First-principles data

At the r²SCAN+D3(BJ) level, a two-dimensional crystal of monoclinic Br6 Mg2 V1 in C2/m (2 layers) shows a conduction band minimum below the vacuum level of 2.99 eV. According to r²SCAN+D3(BJ)-ATM, orthorhombic Ge1 In2 P4 Sn1 in Fmm2 has a near-Fermi-level density of states (DOS, window half-width ≈ 0.4 eV) of 0.123 states/eV per atom. According to r2SCAN, the tetragonal Mn1 Ni2 (101) surface in I41/amd (10.4 Å film) has a near-Fermi-level density of states (DOS, window half-width ≈ 0.2 eV) of 0.631 states/eV per atom and a maximum local spin moment of 4.135 Bohr magnetons. According to HISS, a Se_O center (site 8 of 9) in wollastonite-type CaGeO3 (1 in 18) has a calculated max. energy gap near E_F of 5.591 eV and a calculated energy gap between occupied and unoccupied states of 5.591 eV.